First-principles data

Within rev-vdW-DF2, P2 surface species on a CoSi₂(111) slab with silicon termination (remark: some starts fell apart, so it may be short-lived) is found to have a shortest adsorbate-to-substrate P–Co bond distance of 2.36 angstrom, a shortest adsorbate-to-substrate P–Si bond distance of 2.36 angstrom and a d(P–P) in the adsorbate of 2.34 angstrom.
Tetrakis(dimethylamido)hafnium adsorbed on a full inhibitor layer of butanethiol (bound by BuSH → C4H9S* + ½ H2; 6.1 per nm²), less one molecule per cell, on clean (111) facet of Cu (1.48 nm² cell) was studied in r²SCAN+rVV10 (remark: not checked against measurements), where its non-dissociative adsorption energy (negative if bound) equals -0.70 eV.
Within HSE06 on r²SCAN+rVV10 geometries, zinc blende AlN with Y on 33.3% of the cation sites (stress-free, one quasi-random Al32Y16N48 cell) (remark: not checked against measurements) is found to have a highest occupied level relative to that of the wurtzite phase, aligned at the anions of -0.07 eV and a CBM relative to wurtzite CBM (aligned at the anions) of -0.28 eV.
The reaction Si-H + NH3 → Si-NH2 + H2 of one molecule with one Si-H bond in hydrogenated amorphous silicon carbonitride (SiCN:H) with 21% H (modelled as Si46N32C26H28) (at one 1.48 Å bond picked as typical, with the attacked Si bonded to 1 H, 1 N and 2 C, and the leaving H to 1 Si) was studied in r²SCAN+rVV10 (remark: the glass is a bond-switching model; this glass's gap and easiest reactions may be those of defects), where its zero-point correction ΔE_ZPE for the intact molecule adjacent to the bond before reaction (vs. isolated molecule and pristine glass) equals 0.07 eV, its transition-state ΔZPE with respect to the free molecule and the bare glass equals -0.04 eV and its zero-point energy correction to the energy of reaction (from the gas-phase molecule and the empty glass, with the by-product released as free gas) equals -0.16 eV.
A Cu_Si center in 4H-SiC (P6₃mc) (on the 2b site with 4 C neighbours at a mean 1.89 Å) was studied in HSE06, where its nearest-neighbor Cu-C distance (charge state +1) equals 2.00 angstrom, its magnitude of the Cu displacement from its lattice site for defect charge +1 equals 0.01 angstrom, its nearest-neighbor Cu-C distance (charge state 0) equals 2.01 angstrom, its magnitude of the Cu displacement from its lattice site for defect charge 0 equals 0.01 angstrom, its nearest-neighbor Cu-C distance (charge state -1) equals 1.98 angstrom and its magnitude of the Cu displacement from its lattice site for defect charge -1 equals 0.06 angstrom.
An Al atom (bonded to 4 O at 1.81 to 1.95 Å and 1 N at 1.95 Å; 1.0 Å into the amorphous Al2O3 from the interface at the N face (000-1) of Al0.25Ga0.75N) in a stack of Al₂O₃ film on the Al₀.₂₅Ga₀.₇₅N(0001) substrate was studied in HSE06 ΔSCF (remark: atoms' shifts narrowly missed their lab check; one small model of the interface; the glass has partly ordered; the frozen core made Al's shifts 12% off in test molecules; includes this model's interface dipole), where its Al 2p core-level shift with respect to the mean binding energy in the Al₀.₂₅Ga₀.₇₅N interior equals 1.30 eV.
Within r²SCAN+rVV10, the etch step *CoI + *I → CoI2(g) (the Co is an adatom, and takes I from the terrace) on Co(0001) with 1.2 I per nm² on its terrace (0.84 nm² cell) is found to have a r(Co-I) at the TS, bond formed of 3.20 angstrom, a r‡(Co-I), shorter of two cleaved bonds of 2.71 angstrom, a Co-I interatomic distance at the saddle point, longer of two bonds the reaction breaks of 2.72 angstrom and a lower bound on the imaginary frequency of the transition state of 47 cm-1.
AlBrI adsorbed at the Al-terminated γ-TiAl(110) surface was studied in r²SCAN+rVV10//rev-vdW-DF2 (remark: the same calculation in rev-vdW-DF2 missed its lab check; the slab's lower magnetic state isn't used), where its formation energy relative to Al(s), HBr(g), HI(g) and H₂(g) equals -3.82 eV.
Within transition-state theory on r²SCAN+rVV10, the reaction EtOH → OEt* + H* (by O-H scission; EtOH = ethanol) on clean (0001) facet of Ru (1.01 nm² cell, gas at 10 Pa) (remark: this method missed its lab check on sticking probabilities; with estimated vibrations) is found to have a log₁₀ of the Arrhenius prefactor for the surface reaction starting from the adsorbed state, in s⁻¹, at 250 °C of 12.8 and a log10 of the forward rate constant from the adsorbed state (s⁻¹) at 250 °C of 7.5.
Within PBEsol at r²SCAN's lattice, the In_Hf-N_O associate in monoclinic HfO₂ (P2₁/c) (charge +4, at a 3-fold site of O, C1 symmetry, local vibrational mode: the highest of 3, mainly a stretch of O-N) (remark: its lab check passed, but had no case like this; the structure may be metastable in r2SCAN) is found to have a ν_harm of 1316 cm-1.
gaseous CF3CF2CH2O was studied in ωB97M-V//ωB97X-D3(BJ) (remark: not checked against measurements), where its first adiabatic ionization energy (cation relaxes to a rearranged structure) equals 7.76 eV.
Within r²SCAN ΔSCF, a Zn atom (neighbours O at 1.92, 1.97 and 2.31 Å; H at 1.57 Å; nearest metal Zn at 2.93 Å; 1.57 Å from the defect) at an O vacancy holding one H (charge -1; as H on metal; the missing O was bonded to 1 In, 1 Ga and 1 Zn; nearest metals Zn at 1.8 Å, In at 2.3 Å, Ga at 2.8 Å, Zn at 3.2 Å and Ga at 3.5 Å) in amorphous In-Ga-Zn-O (In:Ga:Zn = 1:3:2) (remark: not checked against measurements; a learned potential made the glass; metals trap two of the electrons, and in HSE06 such forms are almost never as stable as charge +1; includes a lasting rearrangement of the glass; without the cell's charged background, about 0.2 eV higher per unit of positive charge) is found to have a Zn 2p binding energy relative to the average for zinc in the defect-free film of 0.20 eV.